Computed values

Q: What does PBEsol on HSE06 geometries give for vanadium substituting for Al in aluminum nitride (AlN) (charge +1, spin 1/2, about Cs symmetry, nucleus: V with 4 N at 1.87 to 1.91 Å, part of the defect and with the most spin) (remark: transition-metal guests' couplings missed their lab check; not a gapped ground state in this method; sensitive to the k-mesh; the orbital term is left out, and may be large)?
A: The A_iso(⁵¹V) is -78.2 MHz and the dipolar ⁵¹V hyperfine coupling T (A∥ = a_iso + 2T) is -39.6 MHz.

Q: What does hybrid DFT (HSE06) give for vanadium (V, which isn't a vacancy) on Hf's site in HfSiO4 in I41/amd (charge -2, spin 3/2, about C2v symmetry, nucleus: V with 6 O at 2.12 to 2.22 Å, part of the defect and with the most spin) (remark: transition-metal guests' couplings missed their lab check; the orbital term is left out, and may be large)?
A: The A_iso(⁵¹V) is -156 MHz and the dipolar ⁵¹V hyperfine coupling T (A∥ = a_iso + 2T) is -4.35 MHz.